First-principles data

We ran DD-RSH-CAM on a nickel interstitial (Ni(i)) in wurtzite CdS (remark: a lower state may be missing; a further charge may be stable; this method missed its lab check) and found that its highest stable charge is 2 e and its lowest stable charge is 0.00 e.
We ran r2SCAN+rVV10 with HSE06 band edges on interstitial Na in zinc-blende GaSb (F-43m) (remark: a lower state may be missing) and found that its highest stable charge is 1 e and its lowest stable charge is 0.00 e.
When a copper interstitial (Cu(i)) in ZnTe (No. 216) is calculated with DFT-HSE06 (remark: a lower state may be missing; a further charge may be stable; this method missed its lab check), the highest stable charge is 1 e.
We ran r2SCAN with HSE06 band edges on aluminum substituting for lithium (Al(Li)) in ferroelectric LiNbO3 (remark: a further charge may be stable) and found that its highest stable charge is 2 e and its lowest stable charge is 0.00 e.
When arsenic substituting for germanium (As(Ge)) in tetragonal GeO2 is calculated with DD-RSH-CAM (remark: a lower state may be missing; a further charge may be stable; this method missed its lab check), the highest stable charge is 1 e and the lowest stable charge is -1 e.
When arsenic substituting for lithium (As(Li)) in LiNbO3-type LiTaO3 is calculated with r2SCAN with HSE06 band edges (remark: a further charge may be stable), the highest stable charge is 4 e and the lowest stable charge is 2 e.
When gadolinium substituting for aluminum (Gd(Al)) in InAl7N8 (No. 8) (atomically ordered alloy, substitution at the 2a Wyckoff site, 4 neighbouring N atoms, average site–N distance 1.91 Å) is calculated with DD-RSH-CAM, the highest stable charge is 1 e and the lowest stable charge is 0.00 e.
We ran r2SCAN with HSE06 band edges on As on F's site in rhombohedral YOF (R-3m) (remark: a further charge may be stable) and found that its highest stable charge is 4 e and its lowest stable charge is -2 e.
When Hf atom adsorbed on the surface of a freestanding 1T-HfSe2 monolayer is calculated with dielectric-dependent range-separated hybrid r2SCAN (remark: a further charge may be stable; a charge is only barely stable), the highest stable charge is 2 e and the lowest stable charge is -2 e.
We ran DFT-HSE06 on antimony substituting for boron (Sb(B)) in h-BN (No. 194) and found that its highest stable charge is 2 e and its lowest stable charge is -2 e.
When magnesium substituting for indium (Mg(In)) in ZnInGaO4 (No. 160) is calculated with r2SCAN with HSE06 band edges (remark: this method missed its lab check), the highest stable charge is 1 e and the lowest stable charge is -1 e.
We ran DFT-HSE06 on interstitial Cl in 2H-MoS2 (P63/mmc) (remark: a lower state may be missing; this method missed its lab check) and found that its highest stable charge is 1 e and its lowest stable charge is -1 e.
When titanium substituting for gallium (Ti(Ga)) in CuAu-ordered GaAlAs2 (No. 115) (ordered alloy) is calculated with DFT-HSE06 (remark: this method missed its lab check), the highest stable charge is 1 e and the lowest stable charge is -1 e.
We ran r2SCAN with HSE06 band edges on aluminum substituting for silicon (Al(Si)) in α-Si3N4 (Wyckoff 6c, CN = 4 (N), d_avg = 1.73 Å) (remark: a further charge may be stable; this method missed its lab check) and found that its highest stable charge is 0.00 e and its lowest stable charge is -1 e.
When an oxygen interstitial (O(i)) in Al7BN8 (No. 8) (ordered alloy) is calculated with DFT-HSE06 (remark: a lower state may be missing; the guest may have taken a host atom's site; this method missed its lab check), the highest stable charge is 2 e.
When sulfur substituting for oxygen (S(O)) in alpha-Al2O3 is calculated with DD-RSH-CAM (remark: a further charge may be stable), the highest stable charge is 4 e and the lowest stable charge is 0.00 e.